Calculated properties

formula; case; theory; remark; absolute electrostatic potential energy difference between the vacuum regions on either side of the slab [eV]
free-standing ZrO2 slab (parent phase: cubic Fm-3m, orientation: (111), cation layers: 5); 45 Å² surface cell, 2 O swapped for NH on each of the top and bottom faces; PBEsol on r2SCAN+rVV10 geometries; "not checked against measurements; the film left that phase as it relaxed, and what it became depends on the search; sensitive to the arrangement of H"; 0.00